Calculated properties

Task: estimate the r²SCAN result for lithium zinc phosphate (space group I-4, tetragonal) (uniaxial [100] strain of +0.5%).
Answer: strain energy 0.053 meV atom⁻¹ and σ_uniaxial (tensile > 0) 0.292 GPa

Q: What does r²SCAN give for GeSiC2 (space group R3m, rhombohedral) (uniaxial [0001] strain of -1%)?
A: The strain energy is 1.789 meV atom⁻¹ and the σ_uniaxial (tensile > 0) is -4.874 GPa.

Q: What does MACE-MPA-0 (machine-learned potential) give for Sr2PtAl (space group R3m, rhombohedral) (uniaxial [11-20] strain of -1%)?
A: The strain energy is 0.309 meV atom⁻¹ and the σ_uniaxial (tensile > 0) is -0.285 GPa.

Task: estimate the r²SCAN result for rock salt strontium oxide (space group Fm-3m, cubic) (uniaxial [001] strain of +2.25%).
Answer: strain energy 3.923 meV atom⁻¹ and σ_uniaxial (tensile > 0) 3.238 GPa

Q: What does r²SCAN+D3(BJ) give for SiC (space group Cmmm) (+2.25% shear strain between [010] and [100])?
A: The strain energy is 0.301 meV atom⁻¹ and the σ_shear is 0.325 GPa.

Q: What does PET-OMAD-S (machine-learned potential) give for RbCaSbI6 (space group P312) (+1.5% biaxial strain in the (0001) plane, other dimensions held)?
A: The strain energy is 1.892 meV atom⁻¹ and the average in-plane stress (σxx + σyy)/2 (tensile > 0) is 0.419 GPa.

Task: estimate the GGA-PBEsol result for Al3PSb2 (space group I-4m2, tetragonal) (-4.5% biaxial strain parallel to (001), zero out-of-plane strain).
Answer: strain energy 51.44 meV atom⁻¹ and average in-plane stress (σxx + σyy)/2 (tensile > 0) -7.755 GPa

Q: What does r²SCAN give for LiHg2AlSe4 (space group I-4) (+3% biaxial strain in the (110) plane, other dimensions held)?
A: The strain energy is 14.10 meV atom⁻¹ and the average in-plane stress (σxx + σyy)/2 (tensile > 0) is 2.705 GPa.

Task: estimate the LDA result for CdAs2 (space group I4122) (-2.25% uniaxial strain along [110]).
Answer: strain energy 2.633 meV atom⁻¹ and σ_uniaxial (tensile > 0) -1.522 GPa

Q: What does GGA-PBEsol give for hexagonal zinc telluride (space group P6_3mc, hexagonal) (sheared by +1.12% between the [1-100] and [11-20] axes)?
A: The strain energy is 0.252 meV atom⁻¹ and the σ_shear is 0.261 GPa.

Q: What does LDA give for GaAlSSe2 (space group Cc, monoclinic) (-4.5% biaxial strain parallel to (001), zero out-of-plane strain)?
A: The strain energy is 35.73 meV atom⁻¹ and the average in-plane stress (σxx + σyy)/2 (tensile > 0) is -6.337 GPa.

Task: estimate the PET-OMat-S (machine-learned potential) result for ZnAl4As4S (space group R3m, rhombohedral) (+1.6% biaxial strain parallel to (0001)).
Answer: strain energy 5.262 meV atom⁻¹ and average in-plane stress (σxx + σyy)/2 (tensile > 0) 2.235 GPa

Q: What does LDA give for Sn2Ge5Si (space group P3m1, trigonal) (uniaxial [0001] strain of +3%)?
A: The strain energy is 8.808 meV atom⁻¹ and the σ_uniaxial (tensile > 0) is 3.595 GPa.

Q: What does r²SCAN+D3(BJ) give for zinc silicon nitride (space group R3m, rhombohedral) (-1.5% biaxial strain parallel to (10-10), zero out-of-plane strain)?
A: The strain energy is 7.534 meV atom⁻¹ and the average in-plane stress (σxx + σyy)/2 (tensile > 0) is -7.759 GPa.

Q: What does AM05 give for Al3NPAs (space group P3m1, trigonal) (uniaxial [1-100] strain of +2%)?
A: The strain energy is 1.352 meV atom⁻¹ and the σ_uniaxial (tensile > 0) is 1.342 GPa.

Q: What does LDA give for yttrium oxyselenide (space group P-3m1, trigonal) (+2.4% biaxial strain parallel to (0001))?
A: The strain energy is 13.49 meV atom⁻¹ and the average in-plane stress (σxx + σyy)/2 (tensile > 0) is 5.317 GPa.

Task: estimate the MACE-MPA-0 (machine-learned potential) result for TiAgF6 (space group P-1, triclinic) (+1% biaxial strain parallel to (001)).
Answer: strain energy 0.180 meV atom⁻¹ and average in-plane stress (σxx + σyy)/2 (tensile > 0) 0.167 GPa

Task: estimate the GGA-PBEsol result for Tl2ZrCl4IBr (space group Cm, monoclinic) (+3% biaxial strain parallel to (001)).
Answer: strain energy 3.910 meV atom⁻¹ and average in-plane stress (σxx + σyy)/2 (tensile > 0) 0.631 GPa

Q: What does Buckingham (force field) give for anatase titanium dioxide (uniaxial [100] strain of +1.5%)?
A: The strain energy is 3.033 meV atom⁻¹ and the σ_uniaxial (tensile > 0) is 5.629 GPa.

Task: estimate the rMS-RPBEl result for Re4S4Te3Se (space group R3m) (+1% biaxial strain in the (0001) plane).
Answer: strain energy 2.080 meV atom⁻¹ and average in-plane stress (σxx + σyy)/2 (tensile > 0) 1.611 GPa

Task: estimate the MACE-MPA-0 (machine-learned potential) result for T-yttrium niobate (uniaxial [001] strain of +0.75%).
Answer: strain energy 0.341 meV atom⁻¹ and σ_uniaxial (tensile > 0) 1.133 GPa

Task: estimate the GGA-PBEsol result for KTl2TaO4 (space group Cm) (-1.5% biaxial strain in the (001) plane).
Answer: strain energy 1.544 meV atom⁻¹ and average in-plane stress (σxx + σyy)/2 (tensile > 0) -0.804 GPa

Q: What does r²SCAN+D3(BJ) give for InGaAlAs3 (space group P3m1, trigonal) (uniaxial [0001] strain of -3%)?
A: The strain energy is 9.023 meV atom⁻¹ and the σ_uniaxial (tensile > 0) is -3.871 GPa.

Task: estimate the GAM result for InGa3AlSb5 (space group R3m, rhombohedral) (-1% biaxial strain parallel to (0001)).
Answer: strain energy 2.071 meV atom⁻¹ and average in-plane stress (σxx + σyy)/2 (tensile > 0) -0.920 GPa